{"compound": "CoAu2O4", "space_group": "Pnma, orthorhombic", "method": "r2SCAN", "magnetic moment [μB per atom]": 0.43}
{"compound": "YNi3", "space_group": "Pm-3m", "method": "PBEsol", "magnetic moment [μB per atom]": 0.11, "lab value": "YNi3 (R-3m): saturation moment per atom = 0.03 μB (magnetic measurement)"}
{"compound": "AgCr3F10", "space_group": "P63mc, hexagonal", "method": "r2SCAN", "magnetic moment [μB per atom]": 0.64}
{"compound": "LaMnRuSi2", "space_group": "I-4m2, tetragonal", "system": "+3% axial strain in the [100] direction", "method": "r2SCAN", "magnetic moment [μB per atom]": 0.53}